DFT results

amorphous InGaZnO4 (cooled at 270 K/ps), O atom (bonded to 3 In and 1 Zn; 3.25 Å from the defect) at an O vacancy (charge +2; the missing O was bonded to 1 In, 1 Ga and 1 Zn; nearest metals Ga at 1.7 Å, Zn at 2.4 Å, In at 2.9 Å, Zn at 3.1 Å and In at 3.6 Å) | r2SCAN (remark: such values missed their lab check; a learned potential made the glass; the structure isn't a minimum in HSE06; the sign means little, as η is near 1) | quadrupole coupling C_Q of ¹⁷O 3.76 MHz | field-gradient asymmetry η 0.98
amorphous In-Ga-Zn oxide (In:Ga:Zn = 3:2:1), O atom (bonded to 2 In, 1 Ga and 1 Zn; 3.89 Å from the defect) at an O vacancy holding one H (charge +1; as H on metal; the missing O was bonded to 3 In and 1 Ga; nearest metals In at 1.9 Å, In at 2.2 Å, In at 2.6 Å, Ga at 2.7 Å and In at 3.8 Å) | HSE06 on r2SCAN geometries (remark: such values missed their lab check; a learned potential made the glass) | quadrupole coupling C_Q of ¹⁷O -2.87 MHz
amorphous In-Ga-Zn oxide (In:Ga:Zn = 1:3:6), O atom (bonded to 1 Ga and 3 Zn at 1.90 to 2.27 Å), defect-free, quenched sample 1 | r2SCAN (remark: such values missed their lab check; a learned potential made the glass) | quadrupole coupling C_Q of ¹⁷O 2.37 MHz | field-gradient asymmetry η 0.65
amorphous In-Ga-Zn-O (In:Ga:Zn = 1:1:2), O atom (bonded to 2 In, 1 Ga and 2 Zn; 3.97 Å from the defect) at interstitial H (charge -1; as H on metal; nearest metals Ga at 1.6 Å, Ga at 2.4 Å, In at 2.4 Å, Zn at 2.5 Å and Zn at 3.2 Å) | HSE06 on r2SCAN geometries (remark: such values missed their lab check; a learned potential made the glass; usually not the lowest form at this charge) | quadrupole coupling C_Q of ¹⁷O 2.20 MHz
amorphous In-Ga-Zn-O (In:Ga:Zn = 3:1:2), O atom (bonded to 1 In, 2 Ga and 1 Zn; 3.42 Å from the defect) at an O vacancy holding two H (charge 0; as two H on metals; the missing O was bonded to 2 In and 1 Ga; nearest metals In at 1.8 Å, Ga at 2.1 Å, In at 2.4 Å, Ga at 3.1 Å and Zn at 3.4 Å) | HSE06 on r2SCAN geometries (remark: such values missed their lab check; a learned potential made the glass; includes a lasting rearrangement of the glass) | quadrupole coupling C_Q of ¹⁷O 3.54 MHz
amorphous oxide of In and Ga in the atomic ratio 1:2, O atom (bonded to 1 In and 2 Ga; 3.18 Å from the defect) at an O vacancy (charge +2; the missing O was bonded to 2 In and 1 Ga; nearest metals Ga at 2.1 Å, In at 2.4 Å, In at 2.7 Å, Ga at 3.0 Å and Ga at 3.4 Å) | HSE06 on r2SCAN geometries (remark: such values missed their lab check; a learned potential made the glass) | quadrupole coupling C_Q of ¹⁷O 4.63 MHz
amorphous In-Ga-Zn-O (In:Ga:Zn = 2:2:1), O atom (bonded to 3 In and 1 Zn at 1.96 to 2.18 Å), melt-quench model no. 8, without defects | LAK on r2SCAN geometries (remark: such values missed their lab check; a learned potential made the glass) | quadrupole coupling C_Q of ¹⁷O -1.10 MHz
amorphous In-Ga-Zn-O (In:Ga:Zn = 1:1:4), O atom (bonded to 2 In and 2 Zn; 2.52 Å from the defect) at an O vacancy (charge +2; the missing O was bonded to 2 In, 1 Ga and 1 Zn; nearest metals In at 1.9 Å, Zn at 2.0 Å, Ga at 2.4 Å, In at 2.6 Å and Zn at 3.2 Å) | r2SCAN (remark: such values missed their lab check; a learned potential made the glass) | quadrupole coupling C_Q of ¹⁷O 2.68 MHz | field-gradient asymmetry η 0.20
amorphous oxide of In and Ga in the atomic ratio 1:1, O atom (bonded to 2 In and 1 Ga at 1.86 to 2.22 Å), melt-quench model no. 4, without defects | r2SCAN (remark: such values missed their lab check; a learned potential made the glass) | quadrupole coupling C_Q of ¹⁷O 2.89 MHz | field-gradient asymmetry η 0.76
amorphous In-Ga-Zn-O (In:Ga:Zn = 4:1:1), O atom (bonded to 2 In and 1 Ga at 1.91 to 2.13 Å), melt-quench model no. 4, without defects | r2SCAN with semicore states (remark: such values missed their lab check; a learned potential made the glass) | quadrupole coupling C_Q of ¹⁷O 4.58 MHz
amorphous oxide of In and Zn in the atomic ratio 1:2, O atom (bonded to 2 In and 1 Zn; 3.33 Å from the defect) at an O vacancy (charge 0; the missing O was bonded to 2 In and 3 Zn; nearest metals Zn at 2.0 Å, In at 2.0 Å, Zn at 2.1 Å, In at 2.2 Å and Zn at 2.5 Å) | LAK on r2SCAN geometries (remark: such values missed their lab check; a learned potential made the glass; it may ionize in a larger cell) | quadrupole coupling C_Q of ¹⁷O 2.65 MHz
amorphous In-Ga-Zn oxide (In:Ga:Zn = 2:3:1), O atom (bonded to 1 In and 2 Ga; 1.86 Å from the defect) at interstitial H (charge +1; as a hydroxyl; nearest metals Ga at 2.6 Å, In at 2.6 Å, Ga at 2.7 Å, In at 2.8 Å and In at 3.0 Å) | LAK on r2SCAN geometries (remark: such values missed their lab check; a learned potential made the glass; the sign means little, as η is near 1) | quadrupole coupling C_Q of ¹⁷O -3.97 MHz